W(110)/wz-Al0.75Sc0.25N(0001)/W(110) heterostructure under short-circuit conditions, 8 cation layers thick, ordered alloy with zigzag minority-cation chains, bcc W strained to match the film, abrupt interfaces, single domain by PBEsol on r2SCAN+rVV10 geometries (remark: not checked against measurements; the electrode is strained by up to 6.7%) -> internal electric field along the film normal (positive along the polarization) 4.7 MV/cm
a shorted capacitor of polar (Pca21) Hf0.5Zr0.5O2 (001) between TiN(110) electrodes, 8 cation planes thick, ordered alloy, rock-salt TiN strained to fit the film, abrupt single-domain model, polarization counted from cubic fluorite by TASK on r2SCAN+rVV10 geometries (remark: not checked against measurements) -> internal electric field along the film normal (positive along the polarization) -6.7 MV/cm
a shorted capacitor of wurtzite GaN (0001) between Al(111) electrodes, 8 cation planes thick, fcc Al strained to fit the film, single domain by PBEsol on r2SCAN+rVV10 geometries (remark: not checked against measurements; an electrode reconstructed; an interface reacted; sensitive to the k-mesh) -> internal electric field along the film normal (positive along the polarization) 0.8 MV/cm
a shorted capacitor of tetragonal (P4mm) BaTiO3 (001) between Au(001) electrodes, 17 cation planes thick, ending in BaO, fcc Au strained to fit the film, abrupt single-domain model by LDA on r2SCAN+rVV10 geometries (remark: not checked against measurements) -> internal electric field along the film normal (positive along the polarization) -1.4 MV/cm